formula; symmetry; case; method; remark; total magnetic moment per atom [Bohr magnetons per atom]
FeMnPdNi; Pmmm; -; PW91; -; 1.91
RhPt2Ni; P3m1; lattice fixed to that of RhCo2Ni; PBE; -; 0.32
K2OsCl4Br2; Imm2; pressurized to 0.5 GPa; PBE; -; 0.22
LaVO3; R-3c; on the lattice of LaNiO3; AM05; -; 0.00
Fe5Ni; P-6m2; -; PBEsol; -; 0.31
Mn2P; P-62m; FM spin arrangement; LDA; doubtful: it relaxed to a cell whose proportions differ from the given one's by over 8%; 0.60
VSeTe; P-3m1; -; r²SCAN+rVV10; -; 0.31
MnFe2Pd4Pt5; Pmm2; -; vdW-DF-C09; -; 1.08
CuFeCl4; -; sheet, +0.5% biaxial strain in its plane; PBE; -; 0.83
RbK2FeF5; P4/mbm; -; r2SCAN; -; 0.45
DyLaNi2C4; Amm2; (001) in-plane biaxial strain of -1.2%; PBEsol; -; 0.59
FeI2; -; isolated sheet, biaxial strain ε∥ = +2%; HSE06; not the ground state; 1.33